PBEsol run on La4Cd2Zn2Sb3PO4 (Fmm2) finished: E_mix (ref. La2CdZnSb2O2 and La2CdZnP2O2, both P-4m2) = 11.44 meV/atom